First-principles data

Formula  Symmetry  Method  Remark  ΔH_f [eV/atom]
Ti2WAl  P4/mmm  PET-MAD-S 1.6 (machine-learned potential)  -  -0.26
LaScPd10Ge4  C2/m  DFT (PBEsol)  -  -0.65
Ba2Lu2O5  C2/m  SevenNet-l3i5+D3(BJ) (machine-learned potential)  -  -3.22
CaHfNi2  P4/mmm  SCAN  doubtful: it includes the strain energy of another functional's geometry  -0.32